Calculated properties

With HSE, we obtain for NbAl in Cmcm a formation energy per atom of -0.35 eV/atom.
Calculations on HgIn2Te2Se2 in P2 with mBEEF yield a formation energy per atom of -0.44 eV/atom.
Calculations on Sc3Ru2Si in P4/mmm with GGA-PBEsol yield a formation energy per atom of -0.65 eV/atom.
With r²SCAN, we obtain for CaMgSb in I4/mmm a formation energy per atom of -0.86 eV/atom.
Calculations on In2Al2AsBi3 in R3m with PET-MAD-S 1.6 (machine-learned potential) yield a formation energy per atom of -0.11 eV/atom.
Calculations on Ti4TaWAl6 in C2/m with r2SCAN+SOC yield a formation energy per atom of -0.35 eV/atom.
With HSE, we obtain for Ni2Bi in Fd-3m a formation energy per atom of 0.17 eV/atom.
With LDA, we obtain for Ga2Al3P2Sb3 in R3m (remark: doubtful: it includes the strain energy of another functional's geometry) a formation energy per atom of -0.22 eV/atom.